Calculated properties

compound  case  theory  remark  computed mean energy of the third-lowest minority-spin impurity band in the gap (above the valence band edge) [eV]  computed bottom of the third-lowest minority-spin impurity band in the gap (above the valence band edge) [eV]  computed top of the third-lowest minority-spin impurity band in the gap (above the valence band edge) [eV]  filling of the third-lowest minority-spin impurity band in the gap [%]  share on Te of the third-lowest minority-spin impurity band in the gap [%]  share on Te's neighbors of the third-lowest minority-spin impurity band in the gap [%]
heavily tellurium-doped AlN (P63mc, 6.25% of the nitrogen replaced, 3.0×10²¹ dopant atoms/cm³)  neutral dopants arranged periodically, fixed undoped r2SCAN cell, without spin-orbit interaction  DFT-r2SCAN  not checked against measurements; the structure may be peculiar to so small a cell  4.26  3.63  4.55  0.0  1  41